Simulation summary

Compound, Space group, System, Theory, Remark, Result
MgYScAl, F-43m, "(110) surface, 10.0 Å film", DFT (PBEsol), -, D(E) averaged from about 0.2 eV below to about 0.2 eV above E_F 0.983 states/eV per atom
Co3PdNi2, P3m1, "(11-20)-oriented surface, t_film = 3.8 Å", MACE-MPA-0 (machine-learned potential), -, γ_surf 2.1 J/m²
Ti4Pd3Pt, Fmm2, -, EAM (force field), -, volume per atom 16 A^3/atom
ordered SnS1.5Se0.5, P-1, "nanosheet, 2-layer stack", rVV10, -, cleavage energy E_cl 0.3 J/m²
MgAg3ZnGa, P21/m, "(100)-oriented surface, t_film = 7.4 Å", DFT (PBEsol), doubtful, D(E) averaged from about 0.2 eV below to about 0.2 eV above E_F 0.392 states/eV per atom
Ti5VGa6, Immm, -, PET-OMat-S (machine-learned potential), -, lowest zone-center optical phonon frequency (negative if imaginary) 95.34 cm^-1
Mg3BN3, P4/mmm, "neutral missing magnesium atom (VMg) (5-fold site), 56-site supercell", r²SCAN+rVV10, -, total spin moment per cell 2 μ_B; maximum local spin moment 0.393 μ_B
LaSnO, P4/nmm, "(100) surface, 8.1 Å film", DFT (LDA), -, D(E) averaged from about 0.2 eV below to about 0.2 eV above E_F 0.236 states/eV per atom
Hf2Ta4C5, C2/m, "nitrogen on the carbon site (NC) (next to 6 Hf), site fraction 1/15", rev-vdW-DF2, -, D(E) averaged from about 0.4 eV below to about 0.4 eV above E_F 0.311 states/eV per atom
ZrGa2Al, I-4m2, -, DFT (PBEsol), -, D(E) averaged from about 0.4 eV below to about 0.4 eV above E_F 0.308 states/eV per atom
In7NP6, Cm, -, HISS, -, theoretical widest gap in the density of states around E_F 0.882 eV; theoretical E_gap (HOMO-LUMO) 0.882 eV
Ag3CuIn3, P63/mmc, "(10-11) surface, 7.6 Å film", r²SCAN+D3(BJ)-ATM, -, E_vac − E_F 4.0 eV
K2AuAgO4, Amm2, -, DFT (r2SCAN), -, E_f -0.8 eV per atom
NiSe2, -, "neutral antisite selenium on the nickel sublattice (SeNi) in a sheet, in the selenium-rich limit, using a cell of 36 atoms", vdW-DF3-opt1, doubtful: it includes the strain energy of another functional's geometry, ΔE_f 0.9 eV
NiAu2Sb6, P-31m, "(11-20)-oriented surface, t_film = 10.2 Å", hybrid DFT (HSE06), -, D(E) averaged from about 0.2 eV below to about 0.2 eV above E_F 0.342 states/eV per atom
Cu3AuLi16, I4/m, -, MACE-MPA-0 (machine-learned potential), -, E_f -0.1 eV per atom
Li2SnO3, Cmc21, -, GLLB-SC, -, theoretical smallest direct gap 4.548 eV
powellite (CaMoO4), -, "lutetium on the molybdenum site (LuMo), site fraction 1/8", OFR2, -, total spin moment per cell 2.998 μ_B; maximum local spin moment 0.480 μ_B
LiBC, P63/mmc, -, DFT (PBEsol), -, theoretical band gap 0.8 eV
Al8P3As2Sb3, Cm, -, DFT (PBEsol), -, theoretical widest gap in the density of states around E_F 0.432 eV; theoretical E_gap (HOMO-LUMO) 0.432 eV
CaYIr2Ga, C2, -, optPBE-vdW, -, D(E) averaged from about 0.4 eV below to about 0.4 eV above E_F 0.508 states/eV per atom
Zn3Ga3Al, R-3, "neutral Zn-on-Ga antisite, 28-atom cell, from the pure elements", DFT (PBEsol), -, ΔE_f 0.1 eV
ZrAu, P4/nmm, "(110) surface, 12.4 Å film", hybrid DFT (HSE06), -, E_vac − E_F 4.3 eV
YCo2SiP, I4mm, "Fe substituting for Co, 1 in 10", DFT (r2SCAN), doubtful, D(E) averaged from about 0.4 eV below to about 0.4 eV above E_F 0.499 states/eV per atom; spin polarisation of the electronic states near the Fermi level 22.22 %; total spin moment per cell 3.632 μ_B; maximum local spin moment 0.836 μ_B
Pt2GeSn, Pmmn, "neutral Pt vacancy, 32-atom cell", optB86b-vdW, -, D(E) averaged from about 0.4 eV below to about 0.4 eV above E_F 0.403 states/eV per atom
SnAsTe3, R3m, -, r²SCAN+rVV10, -, volume per atom 30 A^3/atom
Co2CuAl2, I4/mmm, "(110)-oriented surface, t_film = 4.0 Å", DFT (PBEsol), -, spin polarisation of the electronic states near the Fermi level -44.46 %; maximum local spin moment 1.160 μ_B
MoCo3Si5, I-4m2, "neutral cobalt self-interstitial (Co_i), 36-site supercell", DFT (PBEsol), -, D(E) averaged from about 0.4 eV below to about 0.4 eV above E_F 0.265 states/eV per atom
KNa2VSe4, -, "film with its surfaces parallel to the (100) planes, ca. 11 Å thick, in the ordered crystal's own setting, outermost Se sites occupied by S", hybrid DFT (HSE06), -, E_vac − E_VBM 6.1 eV
C38-type MnAlGe, -, "iron on the germanium site (FeGe), site fraction 1/8", DFT (PBEsol), -, ΔE_sub 0.6 eV
Al2NP, Pmn21, "neutral N vacancy, 32-atom cell, from the pure elements", SevenNet-l3i5 (machine-learned potential), -, ΔE_f 3.7 eV
diamond cubic Sn, -, "substitutional lead atom (PbSn), site fraction 1/32", LDA+SOC, doubtful: it includes the strain energy of another functional's geometry, ΔE_sub 0.4 eV